{"formula": "AsSb3Se4Te2", "sg": "R3m", "xc": "r2SCAN+rVV10", "volume [Å³ per atom]": 27.7}
{"formula": "W2IrCo", "sg": "I4/mmm", "xc": "MACE-MPA-0 (machine-learned potential)", "formation energy [eV per atom]": -0.11}
{"formula": "Tl2PtIBr5", "sg": "I4mm", "xc": "r²SCAN", "hole mass (harmonic mean over directions) [m_e]": 0.863}
{"formula": "Ba2RuTlO6", "sg": "Fm-3m", "xc": "LDA", "remark": "not the ground state", "largest spin moment on one atom [μB]": 1.792}